{"formula": "rutile TiO2", "case": "(101) film at +2% biaxial strain, space group P1, the ideal rutile cell's axes", "xc": "DFT-LDA", "remark": "the same calculation in PBEsol on the r2SCAN+rVV10 structure missed its lab check; its symmetry isn't settled", "a-axis high-frequency permittivity ε_∞": 7.13, "b-axis optical permittivity": 7.20, "cc component of the high-frequency dielectric tensor ε_∞": 8.88}
{"formula": "TiO2 in the rutile structure with Ti partially replaced by Sc and Sb (1 and 1, respectively, in 8 formula units)", "case": "lowest-energy config. found, stress = 0, SG C2/m, ideal rutile axes a ≤ b", "xc": "DFT-LDA", "remark": "the same calculation in PBEsol on the r2SCAN+rVV10 structure missed its lab check", "a-axis high-frequency permittivity ε_∞": 6.37, "b-axis optical permittivity": 6.37, "cc component of the high-frequency dielectric tensor ε_∞": 7.25}
{"formula": "coherent periodic TiO2/SnO2 multilayer in the anatase structure with (001)-oriented layers", "case": "2 and 2 cation planes in turn, stress-free, space group Pmma, the ideal anatase cell's axes a ≤ b", "xc": "DFT (PBEsol)", "remark": "the same calculation in PBEsol on the r2SCAN+rVV10 structure missed its lab check", "a-axis high-frequency permittivity ε_∞": 5.61, "b-axis optical permittivity": 5.13, "cc component of the high-frequency dielectric tensor ε_∞": 5.10}
{"formula": "Ruddlesden-Popper Sr2TiO4 with 1 Ba for Sr in 4 formula units", "case": "stress-free, space group P4mm, the ideal Ruddlesden-Popper cell's axes a ≤ b", "xc": "PBEsol on r2SCAN+rVV10 geometries", "remark": "this method missed its lab check", "a-axis high-frequency permittivity ε_∞": 5.17, "b-axis optical permittivity": 5.17, "cc component of the high-frequency dielectric tensor ε_∞": 4.85}
{"formula": "perovskite compound GdScO3", "case": "(001) film, +2% epitaxial strain, P21/m structure, pseudocubic cell with a ≤ b", "xc": "DFT (PBEsol)", "remark": "the same calculation in PBEsol on the r2SCAN+rVV10 structure missed its lab check", "a-axis high-frequency permittivity ε_∞": 4.91, "b-axis optical permittivity": 4.66, "cc component of the high-frequency dielectric tensor ε_∞": 4.92}
{"formula": "RP-type layered perovskite Sr2ZrO4", "case": "sp. gr. P42/ncm, zero external stress, indexed on the ideal Ruddlesden-Popper cell, b ≥ a", "xc": "DFT-LDA", "remark": "the same calculation in PBEsol on the r2SCAN+rVV10 structure missed its lab check", "a-axis high-frequency permittivity ε_∞": 4.23, "b-axis optical permittivity": 4.23, "cc component of the high-frequency dielectric tensor ε_∞": 4.18}
{"formula": "(Ga, Ta) co-doped anatase TiO2 (4 Ga_Ti + 4 Ta_Ti in 8 f.u.)", "case": "energetically most favorable arrangement found, stress-free (P2/c), referred to the ideal anatase cell with a ≤ b", "xc": "PBEsol on r2SCAN+rVV10 geometries", "remark": "this method missed its lab check", "a-axis high-frequency permittivity ε_∞": 4.48, "b-axis optical permittivity": 4.48, "cc component of the high-frequency dielectric tensor ε_∞": 4.50}
{"formula": "RP-type layered perovskite Sr5Ti4O13", "case": "(001) film at -1% biaxial strain, space group Ccce, the ideal Ruddlesden-Popper cell's axes a ≤ b", "xc": "DFT-LDA", "remark": "the same calculation in PBEsol on the r2SCAN+rVV10 structure missed its lab check", "a-axis high-frequency permittivity ε_∞": 5.91, "b-axis optical permittivity": 5.91, "cc component of the high-frequency dielectric tensor ε_∞": 5.66}
{"formula": "RP-type layered perovskite Sr2HfO4", "case": "(001) film under -2% biaxial strain, Pbca, axes of the ideal Ruddlesden-Popper cell with a ≤ b", "xc": "DFT (PBEsol)", "remark": "the same calculation in PBEsol on the r2SCAN+rVV10 structure missed its lab check", "a-axis high-frequency permittivity ε_∞": 4.10, "b-axis optical permittivity": 4.10, "cc component of the high-frequency dielectric tensor ε_∞": 4.10}
{"formula": "TiO2 in the rutile structure with Ti partially replaced by Ca and Ta (1 and 2, respectively, in 16 formula units)", "case": "lowest-energy config. found, stress = 0, SG P1, ideal rutile axes, a ≤ b", "xc": "DFT (PBEsol)", "remark": "the same calculation in PBEsol on the r2SCAN+rVV10 structure missed its lab check; the rutile cell can't hold a distortion that may lower it", "a-axis high-frequency permittivity ε_∞": 6.68, "b-axis optical permittivity": 6.67, "cc component of the high-frequency dielectric tensor ε_∞": 7.78}
{"formula": "anatase TiO2 with 1 Y for Ti and 1 Cl for O in 8 formula units", "case": "lowest arrangement found, stress-free, space group Cm, the ideal anatase cell's axes a ≤ b", "xc": "PBEsol on r2SCAN+rVV10 geometries", "remark": "this method missed its lab check; functionals give different space groups", "a-axis high-frequency permittivity ε_∞": 6.09, "b-axis optical permittivity": 6.08, "cc component of the high-frequency dielectric tensor ε_∞": 5.85}
{"formula": "SrHfO3 (perovskite, 8 f.u.) with Al-for-Hf substitution (×2) and O vacancy (×1)", "case": "lowest arrangement found, stress-free, space group Amm2, pseudocubic axes a ≤ b ≤ c", "xc": "DFT (PBEsol)", "remark": "the same calculation in PBEsol on the r2SCAN+rVV10 structure missed its lab check", "a-axis high-frequency permittivity ε_∞": 4.27, "b-axis optical permittivity": 4.27, "cc component of the high-frequency dielectric tensor ε_∞": 4.27}
{"formula": "TiO2 in the rutile structure with Ti partially replaced by Mg and Ta (1 and 2, respectively, in 16 formula units)", "case": "lowest-energy configuration in the search, zero-stress geometry, symmetry Cm, a ≤ b along the parent rutile axes", "xc": "PBEsol on r2SCAN+rVV10 geometries", "remark": "this method missed its lab check; the rutile cell can't hold a distortion that may lower it", "a-axis high-frequency permittivity ε_∞": 6.76, "b-axis optical permittivity": 6.76, "cc component of the high-frequency dielectric tensor ε_∞": 8.02}
{"formula": "rutile TiO2", "case": "(110) film clamped to the lattice of MoO2, space group Imma, the ideal rutile cell's axes a ≤ b", "xc": "DFT-LDA", "remark": "the same calculation in PBEsol on the r2SCAN+rVV10 structure missed its lab check", "a-axis high-frequency permittivity ε_∞": 6.48, "b-axis optical permittivity": 6.48, "cc component of the high-frequency dielectric tensor ε_∞": 8.28}
{"formula": "anatase-type TiO2 containing 1 interstitial H and 1 Ti-site La for every 16 formula units", "case": "zero-stress geometry in Pm, lowest-energy atomic arrangement found, directions of the perfect anatase cell, taking a ≤ b", "xc": "PBEsol on r2SCAN+rVV10 geometries", "remark": "this method missed its lab check", "a-axis high-frequency permittivity ε_∞": 6.42, "b-axis optical permittivity": 6.32, "cc component of the high-frequency dielectric tensor ε_∞": 5.85}
{"formula": "(111) superlattice composed of the perovskites SrTiO3 and LaScO3", "case": "1 and 1 cation planes in turn, stress-free, space group Pc, pseudocubic axes a ≤ b ≤ c", "xc": "DFT (PBEsol)", "remark": "the same calculation in PBEsol on the r2SCAN+rVV10 structure missed its lab check", "a-axis high-frequency permittivity ε_∞": 5.42, "b-axis optical permittivity": 5.47, "cc component of the high-frequency dielectric tensor ε_∞": 5.47}